First-principles data

- Au3 In1 Pd1 (Cmcm): HSE theoretical band gap 0.00 eV
- Cr1 Mo1(110) (Pm-3m), 6.3 Å thick film: GGA-PBEsol theoretical band gap 0.00 eV